product complex of the gas-phase protolysis MoO2(acac)2 + HCl → MoO2(acac)Cl + Hacac, singlet; Hacac: acetylacetone (enol), acac: acetylacetonate by ωB97M-V//ωB97X-D3(BJ) (remark: not checked against measurements) → enthalpy at 298 K relative to the separated reactants -46.0 kJ/mol
product complex of the vapor-phase ligand redistribution InHCl₂ + SiH₄ → InH₂Cl + SiH₃Cl, spin singlet by PBE0-D3(BJ)//ωB97X-D3(BJ) (remark: not checked against measurements) → enthalpy at 298 K relative to the separated reactants -8.3 kJ/mol
pre-reaction complex of the gas-phase ligand exchange RhF₆ + TiCl₄ → RhClF₅ + TiCl₃F, spin quartet by PBE0-D3(BJ)//ωB97X-D3(BJ) (remark: not checked against measurements) → enthalpy at 298 K relative to the separated reactants -133.3 kJ/mol
reactant complex of the gas-phase reaction Hf(CH3O)(MeCp)2(CH3) + Si(O)(OSiH3)2 → Hf(OSi(CH3)(OSiH3)2)(CH3O)(MeCp)2, singlet; second reactant: a molecular model of a silanone, which is an Si=O; surface modeled: silica by ωB97M-V//ωB97X-D3(BJ) (remark: not checked against measurements) → enthalpy at 298 K relative to the separated reactants -101.9 kJ/mol